Computed values

Q: What does r²SCAN give for BaMgCuGa [R3m, #160]?
A: The CIELAB lightness L* is 74, the redness (a*) is 8, the yellowness (b*) is 7 and the chroma C* is 11.

Task: estimate the r²SCAN result for Sc2ZrRu3 [P4/mmm].
Answer: CIELAB lightness L* 74, redness (a*) 0.00, yellowness (b*) 4 and chroma C* 4

Task: estimate the r²SCAN result for Ca2MgNi2 [C2/c].
Answer: CIELAB lightness L* 81, redness (a*) 0.00, yellowness (b*) 3 and chroma C* 3

Task: estimate the r²SCAN result for Zr<sub>3</sub>Pt<sub>2</sub> [P4/mbm, #127].
Answer: CIELAB lightness L* 80, redness (a*) 1, yellowness (b*) 8 and chroma C* 8

Task: estimate the r²SCAN result for YFe<sub>4</sub>Al [F-43m, #216].
Answer: CIELAB lightness L* 79, redness (a*) -2, yellowness (b*) 5 and chroma C* 5

Task: estimate the r²SCAN result for Sr<sub>2</sub>Pd<sub>6</sub>Sb<sub>3</sub> [P-62m, #189].
Answer: CIELAB lightness L* 78, redness (a*) 1, yellowness (b*) -1 and chroma C* 1

Q: What does r²SCAN give for Mg2Pd4Al3 [C2/m]?
A: The CIELAB lightness L* is 80, the redness (a*) is 8, the yellowness (b*) is 12 and the chroma C* is 14.

Q: What does r²SCAN give for ZrAu<sub>6</sub>Zn [C2/m, #12]?
A: The CIELAB lightness L* is 80, the redness (a*) is 2, the yellowness (b*) is 0.00 and the chroma C* is 2.

Task: estimate the r²SCAN result for Sr<sub>6</sub>PtAu<sub>5</sub> [Cmmm, #65].
Answer: CIELAB lightness L* 66, redness (a*) -6, yellowness (b*) -1 and chroma C* 6

Task: estimate the r²SCAN result for Ti<sub>3</sub>Fe<sub>2</sub>Ni [P4/mmm, #123].
Answer: CIELAB lightness L* 76, redness (a*) 2, yellowness (b*) 1 and chroma C* 2

Q: What does r²SCAN give for SrIrIn<sub>3</sub>Ga [Pmma, #51]?
A: The CIELAB lightness L* is 82, the redness (a*) is -1, the yellowness (b*) is 2 and the chroma C* is 2.

Q: What does r²SCAN give for Ta<sub>2</sub>V<sub>2</sub>C<sub>3</sub> [C2/m, #12]?
A: The CIELAB lightness L* is 77, the redness (a*) is 0.00, the yellowness (b*) is 3 and the chroma C* is 3.

Q: What does r²SCAN+rVV10 give for Ca<sub>4</sub>BiAs<sub>2</sub> [I-42d, #122]?
A: The CIELAB lightness L* is 59, the redness (a*) is -6, the yellowness (b*) is -14 and the chroma C* is 15.

Q: What does r²SCAN give for CaCuAu<sub>11</sub> [C2/m, #12]?
A: The CIELAB lightness L* is 82, the redness (a*) is 4, the yellowness (b*) is 12 and the chroma C* is 13.

Q: What does r²SCAN give for SrAgAuZn [R3m, #160]?
A: The CIELAB lightness L* is 87, the redness (a*) is 0.00, the yellowness (b*) is 5 and the chroma C* is 5.

Task: estimate the r²SCAN result for Sc2SbS [Pnma].
Answer: CIELAB lightness L* 65, redness (a*) -2, yellowness (b*) -1 and chroma C* 3

Task: estimate the r²SCAN result for ZrCuAu [P-6m2, #187].
Answer: CIELAB lightness L* 81, redness (a*) 0.00, yellowness (b*) 3 and chroma C* 3

Q: What does r²SCAN give for TiPd<sub>5</sub>Cu<sub>2</sub> [I4/mmm, #139]?
A: The CIELAB lightness L* is 86, the redness (a*) is 0.00, the yellowness (b*) is 0.00 and the chroma C* is 0.00.

Q: What does r²SCAN give for Gd<sub>3</sub>InN [Pm-3m, #221]?
A: The CIELAB lightness L* is 78, the redness (a*) is -6, the yellowness (b*) is 6 and the chroma C* is 8.

Task: estimate the r²SCAN result for La<sub>2</sub>Rh<sub>3</sub>Bi<sub>2</sub> [I2<sub>1</sub>3, #199].
Answer: CIELAB lightness L* 72, redness (a*) 2, yellowness (b*) 3 and chroma C* 3

Task: estimate the r²SCAN+rVV10 result for CaY<sub>2</sub>Bi<sub>2</sub> [P4/mbm, #127].
Answer: CIELAB lightness L* 68, redness (a*) 3, yellowness (b*) -1 and chroma C* 3

Q: What does r²SCAN+rVV10 give for CuBi<sub>2</sub> [C2/m, #12]?
A: The CIELAB lightness L* is 86, the redness (a*) is -1, the yellowness (b*) is 0.00 and the chroma C* is 1.

Q: What does r²SCAN give for A15 Nb<sub>3</sub>Pb?
A: The CIELAB lightness L* is 79, the redness (a*) is 2, the yellowness (b*) is 1 and the chroma C* is 2.

Q: What does r²SCAN give for MgAg<sub>6</sub>Sn<sub>2</sub> [P4<sub>2</sub>/mnm, #136]?
A: The CIELAB lightness L* is 86, the redness (a*) is 2, the yellowness (b*) is 2 and the chroma C* is 3.

Task: estimate the r²SCAN result for Ni<sub>2</sub>ZnGa [P4/mmm, #123].
Answer: CIELAB lightness L* 76, redness (a*) 5, yellowness (b*) 7 and chroma C* 8

Q: What does r²SCAN give for ZrRuB<sub>4</sub> [Cmmm, #65]?
A: The CIELAB lightness L* is 76, the redness (a*) is 0.00, the yellowness (b*) is 2 and the chroma C* is 2.

Task: estimate the r²SCAN result for Ni<sub>5</sub>GeP [P4/mmm, #123].
Answer: CIELAB lightness L* 81, redness (a*) -1, yellowness (b*) 5 and chroma C* 5

Task: estimate the r²SCAN result for Mg6In5Al [Immm].
Answer: CIELAB lightness L* 93, redness (a*) -1, yellowness (b*) -1 and chroma C* 1

Task: estimate the r²SCAN+U result for Pu2ClF4 [R-3m].
Answer: CIELAB lightness L* 38, redness (a*) 0.00, yellowness (b*) -3 and chroma C* 3

Q: What does r²SCAN give for SrZrIr2Al [I-4m2]?
A: The CIELAB lightness L* is 74, the redness (a*) is 4, the yellowness (b*) is -2 and the chroma C* is 5.

Task: estimate the r²SCAN result for MgSi [Cmcm, #63].
Answer: CIELAB lightness L* 75, redness (a*) 0.00, yellowness (b*) -12 and chroma C* 12

Task: estimate the r²SCAN result for SmNi4Si [Cmmm, #65].
Answer: CIELAB lightness L* 82, redness (a*) 1, yellowness (b*) 6 and chroma C* 6